First-principles data

With HSE, we obtain for CuHf2N3 (Cmc21) a calculated least direct gap of 2.72 eV, a density of 9.06 g/cm³ and an energy above competing phases of 266 meV/atom. With GGA-PBE, we obtain for K2NiAs2 (Cmcm) a calculated least direct gap of 0.07 eV. With HSE, we obtain for La₃SbTe₃ (C2) a calculated least direct gap of 0.98 eV. With HSE, we obtain for orthorhombic calcium metaplumbate a calculated least direct gap of 1.71 eV and a calculated band gap with spin-orbit coupling of 1.70 eV. With HSEsol, we obtain for Sc₂PbS₄ (Pnma) a calculated least direct gap of 2.45 eV, a calculated band gap with spin-orbit coupling of 2.10 eV, a density of 4.81 g/cm³ and an energy above competing phases of -9 meV/atom. As measured, Sc2PbS4 (orthorhombic) has a density of 4.711 g/cm³ (X-ray density). With HSE, we obtain for IrSCl₃ (Cm) a calculated least direct gap of 3.29 eV. Calculations on Sc₂Li₂CS₂ (R-3m) with r²SCAN yield a calculated least direct gap of 1.40 eV. With HSE, we obtain for Ag₃KS₂ (C2/m) a calculated least direct gap of 1.22 eV. With HSE, we obtain for Be₂LiNaAs₂ (P-3m1) a calculated least direct gap of 2.53 eV. With r2SCAN+rVV10, we obtain for MoBr3 (R-3c) a calculated least direct gap of 1.51 eV. With HSE, we obtain for ordered Cs₀.₅Rb₁.₅O (P-4m2) a calculated least direct gap of 2.81 eV. Calculations on Rb3IO5 (Cmcm) with r²SCAN yield a calculated least direct gap of 2.71 eV.